Simulation summary

Task: estimate the rev-vdW-DF2 result for MoO2N adsorbed on Mo/N-terminated β-Mo2N(001).
Answer: minimum Mo-Mo bond length between adsorbate and surface 2.63 Å, minimum bond length from adsorbed-species nitrogen to surface molybdenum 2.09 Å, minimum bond length from adsorbed-species oxygen to surface molybdenum 2.02 Å, r(Mo–N) within the adsorbate 1.83 Å and d$_{max}$(Mo-O) within the adsorbate 1.86 Å

Task: estimate the rev-vdW-DF2 result for Mo(N(CH3)2)4 adsorbed on Mo(110) (remark: some starts fell apart, so it may be short-lived).
Answer: minimum Mo-Mo bond length between adsorbate and surface 2.58 Å, minimum bond length from adsorbed-species nitrogen to surface molybdenum 2.17 Å, d$_{max}$(Mo-N) within the adsorbate 2.36 Å, d$_{max}$(C-N) within the adsorbate 1.48 Å and r(Mo–C) within the adsorbate 2.67 Å